Simulation summary

r²SCAN+rVV10, against HSE06's band edges gives Zn incorporated on the Ga sublattice in GaMg₂SbN₄ (space group Pc, #7) a Zn acceptor level above the valence band maximum of 0.89 eV and a min(E_T − E_V, E_C − E_T) for the deepest defect level of 0.89 eV.